1. B4 ZnO, N incorporated on the O sublattice complexed with Ag incorporated on the Zn sublattice, charge 0, spin 1, about C1 symmetry, nucleus: Zn with 3 O at 1.95 to 1.98 Å and 1 N at 1.98 Å, 1.98 Å from the atom with the most spin: r2SCAN on HSE06 geometries (remark: the ground state is unsure; the sign means little, as η is near 1) ⁶⁷Zn electric quadrupole coupling e²qQ/h 5.30 MHz
2. amorphous mixed oxide of indium, gallium and zinc in the atomic proportions 2:1:3, Zn atom (bonded to 4 O; 3.69 Å from the defect) at an O vacancy holding one H (charge +1; as H on metal; the missing O was bonded to 2 In and 2 Zn; nearest metals Zn at 2.0 Å, In at 2.3 Å, In at 2.3 Å, Zn at 3.0 Å and Zn at 3.1 Å): LAK on r2SCAN geometries (remark: such values missed their lab check; a learned potential made the glass) zinc-67 quadrupolar coupling C_Q 29.3 MHz
3. TS1 for aqueous H2O2 oxidation of the Si-Si bond in the silicon cluster Si(SiH3)F2-SiH3, 6 further explicit waters, etchant at 1 mol/L, multistep oxidation; at this point: Si-O forms and H transfer: ωB97M-V/SMD//B3LYP-D4 WBI of the Si–Si bond to the leaving group 0.91, charge of the central Si in Knizia's intrinsic atomic orbital scheme 1.16 e, IAO atomic charge on the departing Si atom 0.32 e, Si-O Wiberg bond order (forming bond) 0.36
4. Ru(c-C(CHCH3)CHCHCHCHCH)(CH2CHCHCH2)* → Ru(CH2CHCHCH2)* + c-C(CHCH3)CHCHCHCHCH* on Ru(0001): harmonic transition-state theory on r2SCAN+rVV10//rev-vdW-DF2 (remark: the same calculation in rev-vdW-DF2 missed its lab check on barriers; an adsorbate's ring lies on the surface, and has nearly left its metal; the saddle has no imaginary mode on a rigid slab; the barrier may be too low, as DFT didn't follow the whole path) lg(k_fwd/s⁻¹) at 200 °C 8.2, lg(k_fwd/s⁻¹) at 300 °C 9.0, lg(k_fwd/s⁻¹) at 400 °C 9.7
5. amorphous mixed oxide of indium, gallium and zinc in the atomic proportions 1:4:1, O atom (neighbours Ga at 1.85 Å (which has 4 O), Ga at 1.94 Å (4 O), In at 2.14 Å (5 O)), quenched, defect-free, sample ID 6, 1 eV broadening applied, energy calibrant: measured ZnO peak: r2SCAN with a full core hole (remark: such values missed their lab check; a learned potential made the glass) O K-edge absorption threshold (taken at a cross-section of 0.25 Mb) 532.55 eV, centre of gravity of the oxygen K-edge X-ray absorption spectrum over 528–548 eV 538.58 eV, O K-edge XAS peak position (1st of 3 peaks) 534.5 eV, O K-edge absorption peak energy (2nd of 3 peaks) 537.0 eV, photon energy at the 3rd of 3 O K-edge absorption maxima 542.3 eV
6. bare CoSi2(111), ending in a Si-Co-Si trilayer, ordered monolayer of the thiol C8H18S (R-SH → RS* + ½ H2, R = octyl), packing density 5.47 molecules/nm², 2 per supercell: r2SCAN+rVV10 on rev-vdW-DF2 geometries (remark: this kind of calculation missed its lab check; such changes were mostly too negative) work function change upon coating -2.57 eV
7. N_O with added H near the a-SiO2/a-InGaZnO4 interface, depth in a-InGaZnO4 = 6.5 Å, relative to interface 1: HISS (remark: one site in one model; the passivant doesn't stay bonded at the defect; includes a wider rearrangement of the stack; an unsure charge correction; the same calculation in HSE06 missed its lab check) ε(+6/+5) − E_VBM, a-InGaZnO4 2.23 eV
8. NbN [P-6m2], Zn interstitial defect: RPBE on r2SCAN geometries (remark: not checked against measurements) Zn defect formation energy (reference: elemental bulk Zn) 8.23 eV
9. monoclinic ZrO2 [P21/c], C on O's site, on the O site with 3 Zr neighbours at a mean 2.09 Å, net spin 1 μB at charge +1 and 0 μB at charge 0, in a metastable form at charge 0: r²SCAN (remark: one charge is never the lowest (negative U); such energies were too low in their lab check) vertical emission energy for radiative capture of an electron by the defect in charge state +1 0.46 eV, vertical photoionization energy for electron emission from charge state 0 2.42 eV
10. amorphous In2O3, O atom (bonded to 4 In at 2.14 to 2.33 Å), defect-free, quenched sample 5: r²SCAN (remark: such values missed their lab check; a learned potential made the glass) NQCC C_Q for ¹⁷O -1.85 MHz, quadrupole asymmetry parameter η 0.33
11. monoclinic HfO2, O vacancy complexed with W incorporated on the Hf sublattice, charge +1, spin 1/2, on the O site with 4 Hf at a mean 2.20 Å, about C1 symmetry, nucleus: O with 1 W at 1.94 Å and 2 Hf at 2.13 to 2.16 Å, 1.94 Å from the atom with the most spin: HSE (remark: the sign means little, as η is near 1) eQV_zz/h at the ¹⁷O nucleus 2.46 MHz, η 0.90
12. HfO2-on-SiO2 dielectric stack on the (001) surface of silicon, O atom (bonded to 1 Si at 1.57 Å and 1 Hf at 1.99 Å with an angle of 127°; 2.5 Å from the defect's centre; 0.3 Å into the amorphous HfO2 from the SiO2/HfO2 interface nearest the channel's upper face) at an O vacancy (charge 0; 2.7 Å into the amorphous HfO2 from the SiO2/HfO2 interface nearest the channel's upper face) in a stack: PBEsol ΔSCF on HSE06 geometries (remark: atoms' shifts narrowly missed their lab check; one small model of the interface; a final state kept from drawing electrons into an empty level) O 1s chemical shift relative to the same atom in the absence of the defect 0.07 eV, initial-state O 1s binding energy shift relative to the same atom in the defect-free structure 0.24 eV, final-state contribution to the O 1s core-level shift relative to the same atom without the defect -0.17 eV
13. the intermediate in the aqueous oxidation of the Si-H bond of Si(SiH3)2(OH)-H (a cluster model of silicon) by H2O2 with F⁻, 3 further explicit waters, etchant at 1 mol/L, its parts already together, multistep oxidation; at this point: adduct: B3LYP-D4/C-PCM d(Si–H) for the bond to the leaving group 1.489 Å
14. the reaction Ni(dmap)2(g) + Al(CH3CH(CH2)CH3)3(g) → NiAl(s) + 2 CH3N(CH3)CH2C(CH3)O(g) + 3 CH3C(CH2)CH3(g) + 5/2 H2(g), dmap: 1-dimethylamino-2-propoxide: r2SCAN+rVV10//rev-vdW-DF2 (remark: this method missed its lab check, putting depositions too far uphill) reaction energy (electronic) 2.39 eV, Gibbs free energy of reaction at 200 °C and 1 bar partial pressure of each gas -2.72 eV, Gibbs free energy of reaction at 300 °C and 1 bar partial pressure of each gas -3.62 eV, Gibbs free energy of reaction at 400 °C and 1 bar partial pressure of each gas -4.53 eV
15. gas-phase ligand-exchange reaction ZrHCl3 + BH3 → ZrH2Cl2 + BH2Cl: r2SCAN-D4//ωB97X-D3(BJ) (remark: not checked against measurements) enthalpy change from reactants to products at 298 K 115.7 kJ/mol
16. 8-formula-unit SrZrO3 perovskite supercell with 4 Hf substituted for Zr, one quasi-random realization, no residual stress: LDA (remark: not checked against measurements) E_form from 0.5 perovskite-type SrZrO3 and 0.5 perovskite-type SrHfO3 0.9 meV per formula unit
17. amorphous LaAlO3, one H2 molecule, at one cell's bottleneck, in a ring of 2 Al, 2 La and 4 O atoms, centred 1.79 Å from the nearest atom of the undisturbed glass, closest contact H to O 1.81 Å, at the transition state: r2SCAN+rVV10 (remark: a learned potential made the glass; for the intact gas, which may also react with the glass) highest harmonic normal-mode frequency of the gas species with the glass network fixed 4200 1/cm, 2nd highest harmonic normal-mode frequency of the gas species with the glass network fixed 930 1/cm, harmonic wavenumber ν̃ of the 3rd highest guest mode in a rigid glass matrix 820 1/cm, 4th highest harmonic frequency of the guest (host atoms fixed) 760 1/cm, 5th highest harmonic frequency of the guest (host atoms fixed) 530 1/cm
18. the reaction CH3CH(C)NCHCNC(CH)CH2* → CH3CH(C)NCHCNCCH2* + CH* on Ni(111): optB88-vdW//rev-vdW-DF2 (remark: not checked against measurements) surface reaction energy ΔE, each adsorbate in its own cell 0.14 eV
19. the reaction SiH3CH3* → SiH2CH3* + H* on Co/Si-terminated CoSi(100) precovered with 1.9 (EtCp) per nm², 1.56 nm² cell: rev-vdW-DF2 (remark: this method missed its lab check on clean surfaces' barriers; it may split as it lands) activation energy from the adsorbed reactant 0.15 eV
20. MFM capacitor at 0 V (ferroelectric: Pca21 Hf0.5Zr0.5O2 (111), both electrodes: Pt (111)), 6 cation planes thick, ordered alloy, fcc Pt strained to fit the film, abrupt single-domain model, polarization counted from cubic fluorite, with La in place of all the outermost cations and 1/2 O removed for each outermost cation at its top interface, polarized away from the top interface, at the interface that the polarization points away from: r2SCAN+rVV10 (remark: not checked against measurements; the film reconstructed here) areal density of O(film)–Pt(electrode) contacts 6.6 per nm², length of the shortest contact between oxygen in the film and platinum in the electrode 2.02 Å, average contact length d_avg from oxygen in the film to platinum in the electrode 2.06 Å, areal density of La(film)–Pt(electrode) contacts 35.3 per nm², length of the shortest contact between lanthanum in the film and platinum in the electrode 3.04 Å, average contact length d_avg from lanthanum in the film to platinum in the electrode 3.68 Å
21. indium zinc oxide (amorphous, 2 In per 1 Zn), In atom (neighbours O at 2.09, 2.13 and 2.15 Å; H at 2.02 Å; nearest metal Zn at 2.96 Å; 1.73 Å from the defect) with the most spin in its sphere at an O vacancy with one H 2.7 Å away (charge 0; as H on metal; the missing O was bonded to 3 In; the metals nearest to the vacant site are In at 1.7 Å, Zn at 2.4 Å, In at 2.5 Å, Zn at 2.5 Å and Zn at 3.2 Å): LAK on r2SCAN geometries (remark: a learned potential made the glass; the structure isn't a minimum in HSE06; it may ionize in a larger cell; this form is never the stable one in HSE06) s-orbital spin population in the atom's PAW sphere 0.115 electrons, np↑ − np↓ within the atomic PAW sphere 0.113 electrons, net spin of d character in the atom's projector augmented-wave sphere 0.000 electrons
22. hexagonal La2O3 [P-3m1], O vacancy complexed with Hf incorporated on the La sublattice, ground-state structure at each charge state q: HSE (remark: the supercell may bias an open shell's anisotropy; not checked against measurements) lowest principal elastic dipole moment at charge +2 and EF = Ev (positive sign: defect expands the lattice) -11.5 eV, median eigenvalue of Pij for q = +2 and EF = Ev (positive = lattice expansion) -11.4 eV, largest eigenvalue of the defect force-dipole tensor at charge +2, with the Fermi level at the valence band edge (positive when the defect expands the lattice) -1.4 eV
23. surface step Al(N(CH3)2)2(EtCp)(a) → Al(N(CH3)2)2(a) + EtCp(a) on Al/Co-terminated CoAl (110): RPBE//rev-vdW-DF2 (remark: an adsorbate's ring lies on the surface, and has nearly left its metal) activation energy from the adsorbed reactant 0.11 eV
24. pre-reaction complex of the gas-phase protolysis Ru(NH2)2F3 + NH3 → Ru(NH2)3F2 + HF, doublet spin state: ωB97M-V//ωB97X-D3(BJ) (remark: not checked against measurements) enthalpy relative to the separated reactants at 298 K -54.6 kJ/mol
25. Mn at the Σ9 (221)[1-10] symmetric tilt grain boundary in bcc Mo, taking the place of molybdenum atoms, 1.12 solute atoms per square nanometre: r2SCAN + Landauer transport (remark: this method missed its lab check on pure metals' clean boundaries; what a magnetic solute adds depends strongly on the functional; the functionals differ on the solute's moment; may not be converged) ΔRA relative to the clean boundary -0.032 fΩ m², resistance-area product 0.862 fΩ m², electron reflection coefficient R (mean) 50.8 %, conductance per area from the Landauer formula 0.5891 ×10¹⁵ S/m²
26. indium zinc oxide (amorphous, 1 In per 5 Zn), O atom (of those within 4 Å) whose 1s level changes most at an O vacancy holding one H (charge -1; with two electrons trapped on metals): LAK ΔSCF on r2SCAN geometries (remark: not checked against measurements; a learned potential made the glass; without the cell's charged background, about 0.2 eV higher per unit of positive charge; most sites may ionize in a larger cell; some sites include a lasting rearrangement of the glass; most sites are probably less stable than at charge +1) mean O 1s core-level binding-energy shift over 19 sites (relative to the O mean in the defect-free film) -0.41 eV, O 1s core-level shift (CLS) from the mean O 1s BE of the defect-free film, minimum across 19 sites -0.84 eV, highest O 1s core-level shift among 19 sites, relative to the mean O 1s binding energy of the defect-free film 0.20 eV, relative O 1s binding energy (O mean in the defect-free film set to zero), mean across the 4 sites with 2 In + 2 Zn coordination -0.55 eV, relative O 1s binding energy (O mean in the defect-free film set to zero), mean across the 7 sites with 1 In + 3 Zn coordination -0.35 eV, site-averaged O 1s CLS in 4-fold zinc coordination (6 sites, site BE minus mean O BE in the defect-free film) -0.32 eV
27. hydroxylated α-Al2O3(0001) with 15.3 bridging OH per nm², reaction O-AlMeCl* + H2O2 → O-AlCl(OMe)* + H2O (oxidant's insertion; following O-H* + AlMe2Cl → O-AlMeCl* + CH4; the grafted Al is bonded to one O and two OH of the surface), periodic cell with a 1.37 nm² cross section: transition-state theory on RPBE//r2SCAN+rVV10 (remark: not checked against measurements; a structure isn't fully relaxed) log10 of the reaction rate per free site (s⁻¹) from the gas phase at 1 Torr and 100 °C -5.4, log10 of the reaction rate per free site (s⁻¹) from the gas phase at 1 Torr and 200 °C -4.1, log10 of the reaction rate per free site (s⁻¹) from the gas phase at 1 Torr and 300 °C -3.3, log10 of the reaction rate per free site (s⁻¹) from the gas phase at 1 Torr and 400 °C -2.7
28. H-passivated Si(111) surface with one H bonded to each top-layer Si, band of the bend of SiH bonded to three Si (8 modes per cell) at the reacting site after the step Si-H* + Hf(NEtMe)4 → Si-Hf(NEtMe)3* + HNEtMe, lateral cell size 1.2 nm²: r2SCAN+rVV10 (remark: not checked against measurements; the product may have lower forms) per-cell infrared absorption intensity for light polarized normal to the surface 0.1 km/mol
29. a-InGaZnO4 with 6.9 surface OH sites per nm², band of the symmetric C-H stretch of CH3 bonded to Al (2 modes per cell) at the reacting site after the step O-H* + AlMe3 → O-AlMe2* + CH4, lateral cell size 1.2 nm²: r2SCAN+rVV10 (remark: such values missed their lab check in r2SCAN+rVV10; one small patch, and a learned potential made the glass; the product may have lower forms) intensity-weighted harmonic frequency ΣI_iω_i/ΣI_i 2979 1/cm, anharmonic frequency (Morse estimate) 2850 1/cm, harmonic band position after H → D exchange 2140 1/cm
30. gas-phase dissociation BMe3(PMe3)⁺ → BMe2(PMe3) + CH3⁺: ωB97M-V//ωB97X-D3(BJ) (remark: not checked against measurements) reaction energy for dissociation at 0 K 5.29 eV
31. the reactant complex of the gas-phase protolysis TaCl5 + CH3CH2OH → Ta(CH3CH2O)Cl4 + HCl, singlet: r2SCAN-D4//ωB97X-D3(BJ) (remark: not checked against measurements) enthalpy relative to the separated reactants at 298 K -88.4 kJ/mol
32. rutile TiO2 with 1 In for Ti and 1 V for Ti in 16 formula units, lowest arrangement found, stress-free, space group Cm, the ideal rutile cell's axes a ≤ b, single domain at 0 K and fixed strain: LDA (remark: the same calculation in r2SCAN+rVV10 missed its lab check; the cell is polar, so this may be a frozen ferroelectric's response; undoped rutile TiO2 comes out much too soft) mean static relative permittivity 154, static dielectric constant along a 129, static dielectric constant along b 129, static k value in the c direction 205